DFT results

transition-state theory on rev-vdW-DF2//r2SCAN+rVV10 gives the reaction [C2H3O2]* + Mo(CO)6 → [C2H3O2]Mo(CO)5* + CO at a full inhibitor layer of acetic acid (bound by AcOH + NH2* → C2H3O2* + NH3; 4.3 per nm²) on amorphous Si3N4 with 4.3 NH2 and 4.3 NH per nm² (1.16 nm² cell, gas at 10 Pa) (remark: not checked against measurements; its edge-sharing tetrahedra may be unusually reactive; one patch of a glass that a learned potential made; the slab has a lower form; with estimated vibrations) a log10 of the net rate per site in s⁻¹, ignoring competing reactions (150 °C) of -11.7, a log10 of the net rate per site in s⁻¹, ignoring competing reactions (250 °C) of -9.6 and a log10 of the net rate per site in s⁻¹, ignoring competing reactions (350 °C) of -8.1.

transition-state theory on ωB97M-V//r2SCAN+rVV10 predicts that the reaction Ru(tmm)(CO)3 → Ru(tmm)(CO)2* + CO (Ru(tmm)(CO)3 = tricarbonyl(trimethylenemethane)ruthenium) at a full inhibitor layer of benzotriazole (bound by benzotriazole + OH* → C6H4N3* + H2O; 2.1 per nm²), less one molecule per cell, on amorphous SiO2 with 4.1 OH per nm² (1.45 nm² cell, gas at 10 Pa) (remark: not checked against measurements; a lower path may exist; from a constrained structure, not a true saddle; one patch of a glass that a learned potential made; the reference layer relaxed to a lower form; the slab has a lower form; with estimated vibrations) has a log10 of the net rate per site in s⁻¹, ignoring competing reactions (150 °C) of -17.0, a log10 of the net rate per site in s⁻¹, ignoring competing reactions (250 °C) of -14.1 and a log10 of the net rate per site in s⁻¹, ignoring competing reactions (350 °C) of -12.1.

transition-state theory on optB88-vdW//r2SCAN+rVV10 gives the reaction Ru(tmm)(CO)3 → Ru(tmm)(CO)2* + CO* (Ru(tmm)(CO)3 = tricarbonyl(trimethylenemethane)ruthenium) at a full inhibitor layer of benzaldehyde (bound by benzaldehyde → C7H5O* + ½ H2; 2.5 per nm²), less one molecule per cell, on bare Ru(0001) slab (1.57 nm² periodic slab, gas held at 10 Pa) (remark: not checked against measurements; from a constrained structure, not a true saddle; the inhibitors move aside, over an unknown barrier; the rate leaves out the wait in a deeper state, so may be far too fast; the top may be a constrained point on the way into the layer; with estimated vibrations) a log10 of the net rate per site in s⁻¹, ignoring competing reactions (150 °C) of 1.0, a log10 of the net rate per site in s⁻¹, ignoring competing reactions (250 °C) of 0.5 and a log10 of the net rate per site in s⁻¹, ignoring competing reactions (350 °C) of 0.2.